DFT results

1. cubic MgTm (#221): DFT-PBE net spin moment 0.62 μ_B/atom
2. orthorhombic TiCrCN (#47), +1.5% shear strain between [010] and [001]: DFT-PBE net spin moment 0.00 μ_B/atom